Task: estimate the optB86b-vdW result for Ni1 V1 (space group P4/mmm).
Answer: computed energy gap 0.00 eV

Task: estimate the PBEsol result for As1 In2 Pd3 (space group Cmc21).
Answer: electronic DOS in a window of about ±0.4 eV centered on the Fermi energy 0.435 states/eV per atom, Hill shear modulus 31.36 GPa, modulus of elasticity (Hill average) 86.76 GPa, polycrystalline Poisson's ratio ν (Hill average) 0.383, longitudinal wave speed cL in a polycrystal 4.207 km s⁻¹ and transverse wave speed cT in a polycrystalline solid 1.829 km s⁻¹

Q: What does PBEsol give for the (11-20) face of C2 Ga1 Ge1 V4 (space group P-6m2) (film thickness 7.3 Å)?
A: The electron work function is 3.98 eV.

Task: estimate the HISS result for Zr2NiAl8 (space group P4/mmm).
Answer: electronic DOS in a window of about ±0.4 eV centered on the Fermi energy 0.282 states/eV per atom

Q: What does r2SCAN+D3(BJ) give for substitutional tellurium on the selenium site (Te_Se) (site 2 of 2) in γ-gallium(II) selenide (on 1 of 14 sublattice sites)?
A: The substitutional energy is 0.64 eV.

Q: What does r2SCAN give for Mn4 Ti3 V1 (space group P4/mmm) (remark: doubtful: the average over energy may be far from the value at the Fermi level itself, and can even change the other way)?
A: The electronic DOS in a window of about ±0.4 eV centered on the Fermi energy is 1.027 states/eV per atom.

Task: estimate the r2SCAN+rVV10 result for substitutional arsenic on the germanium site (As_Ge) (site 7 of 9) in Ge9 Sn5 (space group Imm2) (on 1 of 18 sublattice sites).
Answer: electronic DOS in a window of about ±0.4 eV centered on the Fermi energy 0.167 states/eV per atom

Task: estimate the r2SCANh result for As2 Au3 K1 Na2 (space group R-3m).
Answer: average volume per atom 23.9 Å³/atom

Q: What does r2SCAN+D3(BJ) give for N substituting for Se (site 3 of 4) in 4H-NbSe2 (space group P-6m2) (1 in 24)?
A: The electronic DOS in a window of about ±0.4 eV centered on the Fermi energy is 0.694 states/eV per atom.

Task: estimate the PBEsol result for Hf substituting for Ti (13-fold site) in Ti4Rh3Co (space group P4/mmm) (1 in 16) (remark: doubtful).
Answer: total magnetic moment per cell 2.944 μ_B

Task: estimate the r2SCAN+SOC result for a neutral Al vacancy in Zr3NiAuCuAl3 (space group P3) (27-atom cell).
Answer: electronic DOS in a window of about ±0.4 eV centered on the Fermi energy 0.563 states/eV per atom

Task: estimate the optB88-vdW result for substitutional hafnium on the titanium site (Hf_Ti) (next to 9 Pd and 5 Ti) in Pd5 Ti3 (space group P4/mmm) (on 1 of 12 sublattice sites).
Answer: electronic DOS in a window of about ±0.4 eV centered on the Fermi energy 0.748 states/eV per atom

Task: estimate the PBEsol result for the (110) face of Bi1 F1 O3 S1 (space group P21/m) (film thickness 7.6 Å).
Answer: mean nearest-neighbour distance 1.714 Å, film thickness (nucleus to nucleus) 7.715 Å and smallest interatomic separation 1.513 Å

Q: What does r2SCAN give for La2 Rh1 Sn4 (space group Amm2) (remark: without LO-TO splitting)?
A: The highest optical phonon frequency at Γ is 222 cm^-1.

Task: estimate the r2SCAN+SOC result for ordered InSn0.5Ge0.5Te2 (space group P2/m).
Answer: electronic DOS in a window of about ±0.4 eV centered on the Fermi energy 0.379 states/eV per atom

Task: estimate the r2SCAN+SOC result for substitutional fluorine on the carbon site (F_C) (next to 3 Hf and 3 Zr) in C2 Hf2 N3 Zr3 (space group R3m) (on 1 of 8 sublattice sites) (remark: doubtful: it includes the strain energy of another functional's geometry).
Answer: substitutional energy -1.59 eV